[Hartree-Fock] Sc₃FeO₆ (Cmc2₁), magnetic ordering: ferromagnetic: total magnetic moment per atom = 0.50 Bohr magnetons per atom
[mTASK] MnPd₄Pt (C2/m), +2% biaxial strain parallel to (001): total magnetic moment per atom = 0.00 Bohr magnetons per atom
[LMBJ] Cu₂MnHfS₄ (I4̄2m): total magnetic moment per atom = 0.00 Bohr magnetons per atom
[DFT-HSE06] Rb3MnCl5 (I4/mcm): total magnetic moment per atom = 0.56 Bohr magnetons per atom
[DFT (LDA)] PuSn₂ (Cmmm): total magnetic moment per atom = 0.00 Bohr magnetons per atom
[DFT-r2SCAN] CrRh₄ (I4/m), -1% biaxial strain parallel to (001): total magnetic moment per atom = 0.35 Bohr magnetons per atom
[BLYP] NaIn₂TiCl₆ (R3̄): total magnetic moment per atom = 0.10 Bohr magnetons per atom
[DFT-PBEsol] CaFeO₂ (P4/mmm), external pressure of 4 GPa: total magnetic moment per atom = 0.70 Bohr magnetons per atom